Relaxed structures from a DFT study of an Al vacancy near the interface of Si3N4 on the polar faces of Al0.25Ga0.75N

They can include metastable forms and reference structures, such as a clean host or a free molecule. Learned potentials proposed many of the starting structures, and made any amorphous part.

A periodic cell (Al19Ga55H21N146Si50, charge +1), relaxed in r2SCAN:
291
Lattice="11.4786 0 0 -0.4415 11.4701 0 -0.3003 -0.2072 23.7841" pbc="T T T"
H 7.274 10.28 0.012
N 10.2 1.16 0.463
N 0.077 6.585 0.588
N 9.186 4.38 0.687
N 6.995 1.952 0.787
N 6.105 4.993 0.762
N 10.571 9.634 0.826
N 4.305 11.029 0.774
N 3.833 2.661 0.852
N 0.754 3.464 0.856
N 8.311 7.339 0.932
N 5.231 8 0.879
N 2.126 8.776 0.936
N 1.641 0.34 0.954
N 7.469 10.388 0.998
N 3.111 5.648 1.112
Ga 8.75 2.468 1.222
Al 0.404 1.614 1.329
Ga 10.15 7.813 1.328
Al 9.252 10.93 1.296
Ga 6.541 0.246 1.405
Ga 3.368 0.833 1.415
Ga 5.69 3.167 1.373
Ga 10.963 4.826 1.394
Al 0.845 10.114 1.429
Ga 7.838 5.538 1.452
Al 4.79 6.224 1.516
Ga 1.839 6.911 1.453
Ga 6.974 8.596 1.532
Ga 3.916 9.283 1.5
Ga 2.57 3.959 1.64
N 0.355 1.701 3.25
N 8.791 2.497 3.24
N 9.247 10.922 3.221
N 5.617 3.322 3.337
N 11.05 4.807 3.312
N 5.078 6.414 3.314
N 10.139 7.813 3.298
N 0.874 10.006 3.341
N 6.534 0.203 3.359
N 3.488 0.911 3.369
N 7.891 5.505 3.377
N 6.991 8.645 3.447
N 3.908 9.312 3.432
N 1.866 7.005 3.693
Ga 1.683 0.409 3.895
Ga 10.096 1.228 3.928
Ga 6.981 2.015 3.904
Ga 3.839 2.744 3.903
Ga 0.939 3.46 3.866
Ga 9.245 4.247 3.942
Al 6.099 5.062 3.941
Ga 10.545 9.634 3.937
Ga 8.32 7.325 3.959
Al 5.257 8.083 3.991
Ga 7.475 10.446 3.955
Ga 4.364 11.141 4.026
Ga -0.107 6.552 4.058
Al 2.189 8.902 4.086
N 2.654 6.007 4.268
N 2.784 6.031 5.614
N 0.793 3.579 5.843
N 6.091 5.05 5.837
N 1.681 0.492 5.871
N 10.091 1.246 5.883
N 6.976 1.977 5.881
N 3.87 2.798 5.855
N 9.257 4.304 5.893
N 8.309 7.372 5.901
N 5.168 8.164 5.883
N 10.521 9.671 5.887
N 7.415 10.478 5.914
N -0.088 6.588 5.975
N 2.149 8.947 5.954
N 4.366 11.162 5.98
Al 6.545 0.237 6.526
Ga 3.44 0.987 6.538
Ga 0.375 1.765 6.531
Ga 8.75 2.509 6.504
Ga 5.657 3.269 6.502
Ga 2.547 4.032 6.485
Al 10.977 4.808 6.516
Ga 7.879 5.564 6.484
Ga 4.856 6.373 6.471
Al 1.602 7.249 6.523
Ga 6.974 8.673 6.5
Al 3.891 9.412 6.549
Ga 9.198 10.941 6.546
Ga 10.057 7.912 6.552
Ga 0.795 10.213 6.576
N 6.529 0.235 8.427
N 8.746 2.517 8.442
N 2.606 4.05 8.426
N 10.987 4.802 8.403
N 7.814 5.567 8.416
N 4.797 6.334 8.414
N 1.709 7.126 8.374
N 6.933 8.642 8.439
N 3.914 9.358 8.424
N 3.41 1.033 8.499
N 0.411 1.73 8.502
N 5.615 3.298 8.457
N 10.089 7.932 8.482
N 0.828 10.221 8.534
N 9.202 10.933 8.493
Ga 9.188 4.323 9.024
Al 6.093 5.042 9.028
Ga -0.062 6.616 9.032
Ga 8.297 7.373 9.021
Al 5.21 8.116 9.024
Ga 10.079 1.256 9.106
Ga 6.97 2.015 9.085
Al 3.891 2.782 9.085
Ga 0.832 3.538 9.125
Ga 3.004 5.845 9.082
Ga 2.144 8.895 9.127
Ga 7.417 10.428 9.088
Ga 4.303 11.167 9.068
Al 1.707 0.484 9.167
Ga 10.543 9.716 9.211
N 9.186 4.325 10.942
N 6.114 5.016 10.919
N -0.025 6.654 10.944
N 8.334 7.391 10.922
N 5.201 8.094 10.905
N 10.062 1.309 11.046
N 3.889 2.786 10.979
N 2.957 5.856 11.019
N 7.421 10.423 11.044
N 4.253 11.069 11.001
N 1.677 0.471 11.083
N 7.028 1.998 11.051
N 0.816 3.511 11.114
N 2.172 8.821 11.08
N 10.548 9.768 11.217
Ga 10.958 4.878 11.528
Ga 6.456 0.183 11.592
Al 8.778 2.591 11.576
Ga 5.657 3.243 11.625
Ga 7.849 5.629 11.581
Ga 4.775 6.283 11.558
Ga 10.089 7.911 11.61
Ga 6.975 8.607 11.566
Al 3.923 9.283 11.61
Ga 3.463 0.988 11.708
Al 0.344 1.721 11.65
Al 1.661 7.085 11.677
Ga 2.598 4.072 11.784
Ga 9.12 11.04 11.767
Ga 0.937 10.133 11.879
H 0.227 1.523 13.225
H 3.686 1.139 13.278
N 6.091 0.018 13.421
N 8.938 2.948 13.381
N 10.791 5.201 13.449
N 5.003 6.114 13.448
N 6.976 8.284 13.448
N 8.069 5.77 13.493
N 1.391 7.154 13.544
N 9.989 7.816 13.497
N 4.056 8.699 13.552
N 5.575 3.147 13.715
N 2.952 4.279 13.652
N 9.022 -0.002 13.798
N 1.572 9.835 13.812
H 6.549 3.398 13.926
H -0.02 4.532 13.872
Si 9.144 4.567 13.935
Si 8.391 7.415 14.009
Si 5.486 7.623 14.045
H 4.258 9.631 13.953
Si -0.215 6.841 14.12
Si 4.555 4.659 14.212
H 0.444 2.652 14.296
Si 2.381 8.345 14.317
H 9.321 10.973 14.352
Si 5.613 1.349 14.458
Si 6.956 11.183 14.485
Si 8.841 1.725 14.566
N 0.551 3.394 15
N 7.264 1.386 15.147
Si 2.174 3.898 15.119
Si 0.893 10.605 15.111
N 1.522 0.807 15.376
N 10.667 10.646 15.531
N 9.203 4.321 15.602
N 3.374 2.737 15.703
N 8.463 7.849 15.716
N 4.66 0.464 15.769
N 10.097 1.837 15.766
N 5.687 7.653 15.754
N 6.589 10.174 15.786
N 4.711 4.833 15.942
N -0.381 6.787 15.871
Si 10.618 3.458 16.029
N 2.807 8.043 16.004
Si -0.103 0.805 16.139
Si 3.022 1.177 16.142
H 9.035 5.109 16.213
N 1.953 5.251 16.246
Si 7.036 8.584 16.298
N 1.282 10.018 16.748
Si 4.543 3.341 16.84
Si 9.806 7.577 16.753
Si 4.37 7.924 16.75
Si 5.269 10.861 16.78
H 6.434 2.068 16.936
Si 0.504 5.746 17.008
Si 3.445 5.389 17.055
Si -0.369 10.192 17.151
N 4.244 9.573 17.386
N 11.077 4.203 17.473
Si 2.507 9.162 17.452
N 5.702 2.364 17.587
H 6.813 6.04 17.708
N 2.598 1.348 17.791
N 10.302 8.907 17.797
N -0.145 0.31 17.861
N 9.404 6.425 17.947
N 6.856 0.114 18.034
N 4.056 6.696 17.955
N 7.086 8.759 18.01
N 3.497 3.999 18.056
H 2.04 0.611 18.194
N 0.613 6.736 18.449
H 8.752 2.131 18.507
Si 7.935 5.983 18.658
Si 7.377 10.351 18.737
Si 2.678 2.726 18.798
Si 10.069 3.876 18.915
Si 5.921 1.269 19.015
N 9.647 2.196 18.986
N 8.362 4.418 19.202
Si 10.574 6.499 19.23
N 2.111 8.839 19.191
Si 10.364 0.673 19.277
N 8.984 10.659 19.364
Si 10.118 9.284 19.501
Si 6.511 8.114 19.576
Si 4.281 6.268 19.678
N 4.986 -0.072 19.817
N 1.305 3.017 19.832
Si 1.614 7.258 19.799
N 10.936 4.967 19.946
N 3.816 2.293 19.987
N 5.431 4.893 20.031
N 2.572 5.85 20.139
N 7.513 6.856 20.114
N 4.902 7.912 20.128
N 6.406 2.466 20.24
N 9.917 7.758 20.182
N 6.647 9.743 20.176
Si 7.119 4.032 20.299
N 2.149 0.307 20.368
Si 1.723 10.052 20.437
Si 1.134 4.643 20.478
N -0.021 9.876 20.458
Si 4.9 3.359 20.622
Si 3.781 0.732 20.658
Si 4.79 9.724 20.656
Si 1.133 1.583 20.909
N 10.993 0.924 20.997
H -0.381 10.689 20.975
Si 8.71 7.37 21.334
N 0.723 7.36 21.441
H 0.174 8.22 21.395
N 3.144 9.859 21.531
Si 7.269 10.086 21.772
N 8.369 0.279 22.001
N 7.366 4.31 22.038
N 0.796 4.813 22.202
N 9.57 6.027 22.25
N 8.223 8.745 22.186
H 7.559 0.833 22.305
N 4.074 0.923 22.343
N 4.513 3.63 22.283
N 5.539 10.133 22.263
Si 9.813 1.241 22.361
N 1.674 2.27 22.405
N 10.126 3.022 22.39
H 5.484 6.126 22.399
Si -0.137 6.225 22.516
Si 8.974 4.391 22.694
Si 5.777 4.736 22.798
Si 4.052 10.801 22.804
Si 3.422 2.397 22.907
Si 0.391 3.33 22.911
H 4.959 7.881 23.644
H 10.22 9.408 23.584
H 7.956 7.286 23.704
H 1.868 8.493 23.696

A periodic cell (Al19Ga55H21N146Si50, net moment 3 μB), relaxed in r2SCAN:
291
Lattice="11.4786 0 0 -0.4415 11.4701 0 -0.3003 -0.2072 23.7841" pbc="T T T"
H 7.282 10.337 0.013
N 10.202 1.206 0.472
N 0.041 6.634 0.522
N 9.179 4.41 0.673
N 6.104 5.022 0.732
N 6.995 1.985 0.778
N 3.841 2.728 0.817
N 0.754 3.533 0.828
N 5.252 8.078 0.841
N 2.134 8.919 0.803
N 10.568 9.686 0.818
N 4.308 11.093 0.772
N 1.641 0.432 0.946
N 8.302 7.374 0.915
N 3.112 5.827 1.033
N 7.474 10.433 0.999
Ga 8.745 2.501 1.239
Ga 10.137 7.862 1.33
Al 9.255 10.974 1.311
Ga 6.541 0.284 1.421
Ga 3.367 0.907 1.435
Al 0.406 1.69 1.354
Ga 5.693 3.196 1.385
Ga 10.954 4.878 1.392
Ga 7.838 5.573 1.441
Al 4.819 6.301 1.387
Ga 1.775 7.082 1.352
Al 0.845 10.199 1.405
Ga 2.584 4.098 1.456
Ga 6.986 8.643 1.532
Ga 3.906 9.339 1.478
N 5.131 6.424 3.227
N 9.228 10.938 3.229
N 0.338 1.747 3.27
N 8.79 2.513 3.251
N 5.667 3.315 3.347
N 2.499 3.755 3.324
N 10.957 4.844 3.307
N 1.498 7.331 3.252
N 10.075 7.85 3.29
N 0.856 10.099 3.318
N 6.531 0.209 3.368
N 3.499 0.938 3.382
N 7.842 5.539 3.364
N 6.951 8.637 3.442
N 3.896 9.324 3.406
Ga 1.683 0.464 3.924
Ga 10.086 1.233 3.949
Ga 7.003 2.01 3.935
Ga 10.546 9.65 3.93
Ga 3.947 2.723 4.021
Ga 0.744 3.51 4.004
Ga 9.201 4.278 3.959
Al 6.108 5.029 3.983
Ga -0.085 6.594 4.016
Ga 8.311 7.346 3.976
Al 5.218 8.115 4.023
Al 2.151 8.908 4.02
Ga 7.462 10.444 3.972
Ga 4.354 11.14 4.039
N 1.691 0.464 5.895
N 10.092 1.225 5.899
N 6.986 1.957 5.904
N 3.9 2.741 5.944
N 0.761 3.54 5.936
N 9.251 4.299 5.906
N 6.107 5.037 5.857
N -0.045 6.559 5.948
N 8.327 7.361 5.911
N 5.188 8.133 5.891
N 2.162 8.861 5.903
N 10.534 9.652 5.881
N 7.42 10.456 5.922
N 2.983 5.838 6.014
N 4.369 11.124 5.988
Al 6.546 0.213 6.538
Ga 8.759 2.499 6.521
Ga 5.668 3.262 6.548
Ga 2.571 4.064 6.518
Al 10.979 4.803 6.541
Ga 7.867 5.559 6.502
Ga 4.748 6.31 6.5
Al 1.721 7.089 6.493
Ga 10.104 7.877 6.538
Ga 6.969 8.642 6.509
Al 3.892 9.36 6.537
Ga 9.208 10.915 6.549
Ga 3.451 0.959 6.575
Ga 0.38 1.735 6.572
Ga 0.827 10.148 6.558
N 6.534 0.215 8.44
N 10.988 4.791 8.431
N 7.826 5.552 8.436
N 1.706 7.112 8.397
N 3.919 9.328 8.422
N 3.42 0.996 8.534
N 0.413 1.697 8.539
N 8.755 2.501 8.461
N 5.63 3.283 8.501
N 2.604 3.989 8.5
N 4.838 6.318 8.485
N 10.098 7.913 8.477
N 6.942 8.627 8.451
N 0.842 10.196 8.529
N 9.209 10.915 8.498
Ga 9.196 4.312 9.037
Ga -0.045 6.607 9.037
Ga 8.309 7.359 9.02
Al 5.22 8.086 9.035
Ga 10.084 1.234 9.118
Ga 6.978 1.997 9.1
Al 3.894 2.755 9.112
Ga 0.841 3.515 9.143
Al 6.104 5.035 9.056
Ga 3.017 5.815 9.063
Ga 2.148 8.859 9.122
Ga 7.425 10.407 9.088
Ga 4.307 11.131 9.073
Al 1.715 0.455 9.18
Ga 10.556 9.693 9.195
N 8.34 7.38 10.928
N 5.209 8.089 10.922
N 3.903 2.761 11.011
N 9.19 4.312 10.959
N 6.128 5 10.95
N 2.961 5.841 11.028
N -0.023 6.643 10.958
N 7.43 10.41 11.049
N 4.261 11.049 11.012
N 1.687 0.456 11.107
N 10.066 1.295 11.061
N 7.038 1.979 11.07
N 0.813 3.494 11.143
N 2.178 8.809 11.089
N 10.556 9.755 11.214
Ga 10.963 4.866 11.532
Ga 6.464 0.165 11.593
Al 8.784 2.578 11.585
Ga 5.67 3.229 11.635
Ga 7.856 5.62 11.589
Ga 4.776 6.272 11.551
Ga 10.095 7.901 11.607
Ga 6.98 8.596 11.567
Al 3.927 9.268 11.612
Ga 3.478 0.969 11.719
Al 0.348 1.707 11.664
Al 1.669 7.069 11.674
Ga 2.603 4.061 11.779
Ga 9.129 11.024 11.761
Ga 0.941 10.116 11.874
H 0.218 1.506 13.242
H 3.743 1.127 13.3
N 6.092 0.001 13.423
N 8.939 2.945 13.392
N 10.79 5.202 13.459
N 8.071 5.771 13.504
N 5.003 6.111 13.452
N 1.393 7.149 13.549
N 9.99 7.819 13.5
N 6.978 8.283 13.454
N 4.056 8.693 13.561
N 5.575 3.142 13.728
N 2.951 4.275 13.656
N 9.02 -0.004 13.806
N 1.572 9.83 13.819
H 6.547 3.391 13.947
H -0.019 4.535 13.875
Si 9.144 4.566 13.94
Si 8.393 7.416 14.009
Si 5.487 7.618 14.043
H 4.259 9.627 13.955
Si -0.215 6.841 14.116
Si 4.554 4.657 14.209
H 0.44 2.649 14.292
Si 2.381 8.341 14.316
Si 5.595 1.339 14.442
H 9.319 10.97 14.357
Si 6.954 11.182 14.486
Si 8.834 1.72 14.569
N 0.549 3.386 15.004
N 7.253 1.383 15.145
Si 2.171 3.897 15.117
Si 0.893 10.603 15.111
N 1.522 0.805 15.375
N 10.667 10.647 15.535
N 9.2 4.32 15.609
N 3.368 2.737 15.707
N 8.464 7.857 15.717
N 4.654 0.46 15.77
N 10.09 1.836 15.773
N 5.687 7.652 15.756
N 6.586 10.175 15.789
N 4.708 4.836 15.942
N -0.382 6.794 15.87
Si 10.615 3.457 16.028
N 2.804 8.045 16.008
Si -0.103 0.808 16.135
Si 3.02 1.176 16.14
H 9.045 5.116 16.213
N 1.949 5.252 16.244
Si 7.034 8.587 16.295
Si 9.806 7.586 16.749
Si 4.369 7.928 16.747
Si 4.538 3.344 16.834
N 1.283 10.024 16.753
Si 5.266 10.862 16.776
H 6.422 2.064 16.917
Si 3.443 5.394 17.049
Si 0.501 5.752 17.003
Si -0.368 10.199 17.154
N 4.244 9.574 17.387
N 11.076 4.209 17.469
Si 2.508 9.165 17.451
N 5.697 2.365 17.575
H 6.813 6.046 17.688
N 2.59 1.35 17.788
N 10.3 8.916 17.797
N -0.146 0.316 17.863
N 9.401 6.435 17.942
N 6.855 0.119 18.029
N 4.053 6.7 17.951
N 7.084 8.766 18.009
N 3.493 4.005 18.052
H 2.027 0.616 18.19
N 0.609 6.745 18.442
H 8.758 2.137 18.483
Si 7.929 5.992 18.644
Si 7.373 10.359 18.734
Si 2.667 2.733 18.786
Si 10.065 3.885 18.906
Si 5.919 1.275 19.001
N 9.643 2.205 18.982
N 8.358 4.426 19.186
Si 10.57 6.512 19.225
N 2.108 8.849 19.191
Si 10.361 0.683 19.277
N 8.978 10.67 19.364
Si 10.111 9.296 19.498
Si 6.502 8.124 19.571
Si 4.276 6.278 19.67
N 4.978 -0.063 19.805
N 1.294 3.028 19.819
Si 1.608 7.267 19.792
N 10.931 4.977 19.934
N 3.805 2.304 19.975
N 5.43 4.904 20.009
N 2.568 5.859 20.13
N 7.499 6.861 20.099
N 4.894 7.923 20.125
N 6.397 2.475 20.222
N 9.902 7.77 20.173
N 6.64 9.754 20.173
Si 7.115 4.038 20.281
N 2.141 0.318 20.363
Si 1.718 10.063 20.435
Si 1.129 4.655 20.464
N -0.027 9.887 20.456
Si 3.774 0.744 20.643
Si 4.893 3.373 20.596
Si 4.782 9.738 20.654
Si 1.127 1.597 20.904
N 10.988 0.935 20.997
H -0.387 10.702 20.971
Si 8.694 7.373 21.32
N 0.708 7.369 21.413
H 0.169 8.235 21.372
N 3.139 9.879 21.531
Si 7.263 10.094 21.77
N 8.37 0.284 22.015
N 7.358 4.312 22.018
N 0.784 4.834 22.183
N 9.545 6.027 22.209
N 8.207 8.746 22.175
N 4.076 0.946 22.322
N 4.506 3.655 22.252
N 5.532 10.151 22.259
H 7.567 0.827 22.355
Si 9.81 1.258 22.371
N 1.669 2.298 22.39
N 10.113 3.038 22.372
H 5.484 6.139 22.375
Si -0.166 6.243 22.49
Si 8.962 4.403 22.681
Si 5.78 4.746 22.769
Si 4.053 10.835 22.806
Si 3.427 2.417 22.883
Si 0.372 3.352 22.89
H 4.995 7.989 23.61
H 1.917 8.715 23.566
H 10.214 9.453 23.578
H 7.943 7.323 23.687

A periodic cell (Al19Ga55H21N146Si50, charge +2, net moment 1 μB), relaxed in r2SCAN:
291
Lattice="11.4786 0 0 -0.4415 11.4701 0 -0.3003 -0.2072 23.7841" pbc="T T T"
H 7.263 10.293 0.008
N 10.2 1.167 0.463
N 0.08 6.588 0.594
N 9.187 4.38 0.682
N 6.112 4.994 0.743
N 6.995 1.954 0.784
N 3.832 2.669 0.848
N 10.567 9.638 0.817
N 4.303 11.033 0.77
N 0.757 3.473 0.858
N 8.307 7.342 0.923
N 5.233 8.013 0.851
N 2.123 8.777 0.931
N 1.638 0.346 0.956
N 7.466 10.394 0.993
Ga 8.751 2.468 1.214
N 3.114 5.654 1.18
Al 0.4 1.618 1.324
Ga 10.143 7.821 1.32
Al 9.249 10.935 1.287
Ga 6.538 0.249 1.4
Ga 3.368 0.834 1.402
Ga 5.693 3.169 1.357
Ga 10.955 4.831 1.389
Ga 7.845 5.541 1.439
Al 0.839 10.119 1.42
Al 4.831 6.239 1.457
Ga 1.813 6.932 1.482
Ga 6.977 8.605 1.52
Ga 3.913 9.289 1.487
Ga 2.559 3.935 1.648
N 0.352 1.709 3.248
N 8.787 2.499 3.236
N 9.239 10.925 3.215
N 5.624 3.322 3.326
N 11.022 4.818 3.309
N 5.093 6.415 3.265
N 10.12 7.822 3.291
N 0.863 10.011 3.333
N 6.526 0.202 3.354
N 3.482 0.914 3.361
N 7.874 5.512 3.367
N 6.972 8.639 3.437
N 3.896 9.309 3.422
N 1.826 7.002 3.653
Ga 1.676 0.412 3.894
Ga 10.087 1.226 3.927
Ga 6.988 2.007 3.903
Ga 3.889 2.711 3.917
Ga 0.87 3.469 3.88
Ga 9.224 4.248 3.942
Al 6.102 5.051 3.935
Ga 10.535 9.639 3.935
Ga 8.311 7.331 3.957
Al 5.24 8.092 3.985
Ga 7.467 10.445 3.95
Ga 4.36 11.135 4.024
Ga -0.137 6.563 4.06
Al 2.175 8.905 4.073
N 2.613 6.009 4.268
N 2.695 6.013 5.57
N 0.785 3.578 5.843
N 6.093 5.046 5.829
N 1.677 0.489 5.867
N 10.086 1.245 5.879
N 6.97 1.975 5.877
N 3.87 2.793 5.852
N 9.251 4.3 5.889
N 8.298 7.372 5.897
N 5.159 8.155 5.875
N 2.14 8.934 5.94
N 10.514 9.671 5.883
N 7.41 10.477 5.907
N -0.111 6.589 5.973
N 4.359 11.153 5.974
Al 6.538 0.233 6.527
Ga 3.434 0.975 6.544
Ga 0.367 1.755 6.537
Ga 8.745 2.505 6.508
Ga 5.659 3.266 6.512
Ga 2.539 4.008 6.495
Al 10.966 4.808 6.522
Ga 7.889 5.562 6.489
Ga 4.938 6.386 6.524
Al 1.57 7.252 6.529
Ga 6.975 8.68 6.504
Ga 9.193 10.941 6.548
Ga 10.043 7.917 6.557
Al 3.88 9.405 6.551
Ga 0.787 10.21 6.575
N 6.525 0.232 8.424
N 8.743 2.515 8.442
N 2.605 4.046 8.424
N 10.984 4.799 8.404
N 7.812 5.565 8.416
N 4.804 6.332 8.433
N 1.706 7.121 8.371
N 6.929 8.641 8.438
N 3.91 9.352 8.421
N 3.408 1.03 8.497
N 0.408 1.727 8.501
N 5.613 3.297 8.46
N 10.085 7.931 8.483
N 0.825 10.216 8.53
N 9.199 10.932 8.491
Ga 9.186 4.319 9.031
Al 6.099 5.033 9.048
Ga -0.068 6.613 9.038
Ga 8.294 7.372 9.028
Al 5.209 8.123 9.041
Ga 10.076 1.253 9.111
Ga 6.969 2.01 9.092
Al 3.89 2.777 9.092
Ga 0.827 3.534 9.132
Ga 2.998 5.842 9.087
Ga 2.141 8.892 9.133
Ga 7.416 10.428 9.094
Ga 4.301 11.163 9.073
Al 1.704 0.479 9.17
Ga 10.54 9.715 9.216
N 9.186 4.323 10.945
N 6.116 5.012 10.93
N -0.025 6.651 10.947
N 8.332 7.388 10.926
N 5.2 8.094 10.913
N 10.061 1.307 11.047
N 3.889 2.782 10.982
N 2.957 5.853 11.02
N 7.421 10.422 11.045
N 4.252 11.066 11.002
N 1.675 0.467 11.082
N 7.028 1.995 11.053
N 0.816 3.509 11.115
N 2.171 8.818 11.082
N 10.547 9.766 11.218
Ga 10.957 4.875 11.535
Ga 6.456 0.181 11.596
Al 8.777 2.589 11.582
Ga 5.657 3.237 11.634
Ga 7.851 5.627 11.591
Ga 4.775 6.282 11.565
Ga 10.089 7.91 11.614
Ga 6.977 8.607 11.575
Al 3.922 9.282 11.62
Ga 3.459 0.983 11.713
Al 0.344 1.718 11.655
Al 1.661 7.082 11.68
Ga 2.599 4.068 11.787
Ga 9.12 11.039 11.774
Ga 0.935 10.13 11.884
H 0.227 1.52 13.229
H 3.673 1.132 13.28
N 6.095 0.017 13.424
N 8.938 2.947 13.385
N 10.792 5.199 13.453
N 8.07 5.769 13.499
N 5.003 6.114 13.453
N 1.395 7.15 13.547
N 9.992 7.814 13.5
N 6.979 8.283 13.452
N 4.058 8.698 13.557
N 5.579 3.143 13.72
N 2.958 4.276 13.657
N 9.028 -0.005 13.799
N 1.572 9.831 13.812
H 6.554 3.395 13.928
H -0.02 4.53 13.876
Si 9.145 4.565 13.942
Si 8.395 7.414 14.015
Si 5.488 7.623 14.05
H 4.258 9.63 13.96
Si -0.212 6.838 14.124
Si 4.563 4.657 14.218
H 0.448 2.652 14.301
Si 2.383 8.343 14.321
H 9.327 10.97 14.354
Si 5.623 1.347 14.464
Si 6.962 11.178 14.486
Si 8.846 1.723 14.569
N 0.553 3.396 15.004
Si 2.174 3.9 15.127
Si 0.897 10.604 15.11
N 7.271 1.382 15.151
N 1.527 0.807 15.376
N 10.671 10.646 15.532
N 9.206 4.32 15.608
N 3.375 2.741 15.709
N 8.468 7.849 15.719
N 4.665 0.467 15.77
N 10.101 1.837 15.769
N 5.691 7.651 15.758
N 6.592 10.171 15.788
N 4.719 4.833 15.947
N -0.376 6.787 15.874
Si 10.621 3.458 16.035
N 2.811 8.043 16.007
Si -0.098 0.805 16.139
Si 3.027 1.177 16.142
H 9.036 5.109 16.219
N 1.959 5.253 16.25
Si 7.04 8.583 16.301
N 1.287 10.02 16.748
Si 4.551 3.342 16.845
Si 9.811 7.578 16.756
Si 4.375 7.925 16.753
Si 5.274 10.86 16.78
H 6.441 2.068 16.937
Si 0.509 5.748 17.011
Si 3.452 5.391 17.058
Si -0.364 10.192 17.151
N 4.248 9.574 17.387
N 11.083 4.205 17.478
Si 2.511 9.164 17.453
N 5.707 2.362 17.589
H 6.817 6.041 17.711
N 2.602 1.349 17.792
N 10.31 8.907 17.8
N -0.139 0.31 17.863
N 6.863 0.112 18.034
N 9.411 6.427 17.951
N 4.061 6.697 17.958
N 7.092 8.757 18.013
N 3.504 4 18.06
H 2.033 0.615 18.187
H 8.766 2.133 18.493
N 0.619 6.734 18.455
Si 7.942 5.985 18.66
Si 7.383 10.35 18.737
Si 2.68 2.727 18.797
Si 10.077 3.876 18.918
Si 5.93 1.266 19.013
N 9.651 2.196 18.991
N 8.37 4.419 19.201
Si 10.579 6.502 19.233
N 2.116 8.842 19.192
Si 10.368 0.673 19.275
N 8.989 10.658 19.367
Si 10.125 9.286 19.502
Si 6.517 8.113 19.578
Si 4.287 6.271 19.679
N 4.992 -0.071 19.82
N 1.308 3.021 19.834
Si 1.622 7.262 19.8
N 3.813 2.297 19.992
N 5.439 4.894 20.035
N 10.943 4.969 19.955
N 2.579 5.853 20.145
N 7.519 6.856 20.117
N 4.908 7.912 20.132
N 6.408 2.465 20.24
N 9.925 7.76 20.187
N 6.652 9.743 20.178
Si 7.125 4.029 20.29
N 2.153 0.309 20.369
Si 1.727 10.054 20.437
Si 1.145 4.647 20.477
N -0.016 9.877 20.463
Si 4.903 3.36 20.616
Si 3.785 0.734 20.655
Si 4.796 9.724 20.654
Si 1.137 1.584 20.907
N 10.997 0.926 20.998
H -0.377 10.688 20.98
Si 8.715 7.375 21.333
N 0.731 7.366 21.447
H 0.183 8.227 21.399
N 3.148 9.86 21.532
Si 7.275 10.087 21.771
N 8.373 0.281 22.002
N 7.376 4.307 22.031
N 0.812 4.82 22.21
N 8.227 8.746 22.193
H 7.561 0.838 22.292
N 4.078 0.926 22.344
N 4.515 3.636 22.28
N 9.577 6.03 22.255
N 5.545 10.133 22.267
Si 9.818 1.243 22.352
N 1.676 2.273 22.407
N 10.136 3.027 22.391
H 5.492 6.131 22.394
Si -0.131 6.231 22.512
Si 8.982 4.395 22.686
Si 5.791 4.736 22.774
Si 4.056 10.803 22.798
Si 3.423 2.399 22.898
Si 0.396 3.334 22.907
H 4.971 7.918 23.619
H 10.212 9.41 23.576
H 7.953 7.296 23.695
H 1.859 8.487 23.691
